[the bands' velocities (r2SCAN, with PBEsol's spin-orbit correction)] ordered Hf0.125Zr0.875 (space group Immm): Drude plasma energy at the r2SCAN level, with any correction for the spin-orbit interaction = 2.73 eV
[the bands' velocities (r2SCAN, with PBEsol's spin-orbit correction)] Ti3SnO (space group Cmcm): Drude plasma energy at the r2SCAN level, with any correction for the spin-orbit interaction = 3.22 eV
[the bands' velocities (r2SCAN, with PBEsol's spin-orbit correction)] BiPd2Te2 (space group P6_3/mmc): Drude plasma energy at the r2SCAN level, with any correction for the spin-orbit interaction = 3.89 eV
[the bands' velocities (r2SCAN, with PBEsol's spin-orbit correction)] Hf2GaN (space group P6_3/mmc): Drude plasma energy at the r2SCAN level, with any correction for the spin-orbit interaction = 4.14 eV